Computed values

* triclinic SbSiTe4 [P-1]: r2SCAN+rVV10 crystal density 5.47 g/cm³, energy above the convex hull of competing phases 31 meV per atom, cohesive energy per atom 3.02 eV per atom, density of states at the Fermi energy 0.06 per eV per atom
* monoclinic LiMnOs3 [C2/m]: r2SCAN crystal density 14.36 g/cm³, energy above the convex hull of competing phases 67 meV per atom, cohesive energy per atom 5.81 eV per atom, density of states at the Fermi energy 0.53 per eV per atom
* Gd$_2$SnO$_5$ [Pbam, #55]: r2SCAN+rVV10 crystal density 8.81 g/cm³, energy above the convex hull of competing phases 29 meV per atom, cohesive energy per atom 6.42 eV per atom
* Au$_4$ZrO$_4$ [R$\bar{3}$m, #166]: r2SCAN crystal density 12.04 g/cm³, energy above the convex hull of competing phases 370 meV per atom, cohesive energy per atom 4.35 eV per atom
* K$_3$Ni$_2$SbO$_6$ [C2/m, #12]: r2SCAN+rVV10 crystal density 4.98 g/cm³, energy above the convex hull of competing phases -2 meV per atom, cohesive energy per atom 4.30 eV per atom
* Ta$_4$B$_3$ [I$\bar{4}$3d, #220]: r2SCAN crystal density 14.19 g/cm³, energy above the convex hull of competing phases 216 meV per atom, cohesive energy per atom 7.77 eV per atom, density of states at the Fermi energy 0.40 per eV per atom
* KCN [P1]: r2SCAN crystal density 1.97 g/cm³, energy above the convex hull of competing phases 133 meV per atom, cohesive energy per atom 4.78 eV per atom [experimental value: KCN (cubic, Fm-3m): density = 1.52 g/cm³ (298 K)]
* TiNbSe$_2$ [P6$_3$/mmc, #194]: vdW-DF3-opt2 crystal density 7.19 g/cm³, energy above the convex hull of competing phases 96 meV per atom, density of states at the Fermi energy 0.67 per eV per atom
* TiGeMoS$_4$ [P$\bar{1}$, #2]: r2SCAN+rVV10 crystal density 4.34 g/cm³, energy above the convex hull of competing phases 87 meV per atom, cohesive energy per atom 4.89 eV per atom
* Cr$_3$Ni$_2$C [P4$_1$32, #213]: r2SCAN crystal density 7.34 g/cm³, energy above the convex hull of competing phases 72 meV per atom, cohesive energy per atom 4.49 eV per atom, density of states at the Fermi energy 0.84 per eV per atom
* Sc$_2$Mn$_3$Fe [Cmcm, #63]: r2SCAN crystal density 5.38 g/cm³, energy above the convex hull of competing phases 70 meV per atom, cohesive energy per atom 3.81 eV per atom, density of states at the Fermi energy 0.53 per eV per atom
* SnNbSe$_4$ [P2/m, #10]: optB86b-vdW crystal density 6.12 g/cm³, density of states at the Fermi energy 0.14 per eV per atom